Formula, Symmetry, System, Functional, Remark, Computed decrease in band gap [eV], ΔE_VBM (E_VBM minus that of the perfect crystal) [eV], Conduction band offset relative to the perfect crystal (positive upward) [eV]
AlSb, "F-43m, no. 216", "coherent twin boundary on (111), rotational twin, periodic array with a spacing of 36 Å", TASK on r2SCAN geometries, not checked against measurements; a shift away from the gap comes only from the repetition, -0.012, 0.012, 0.024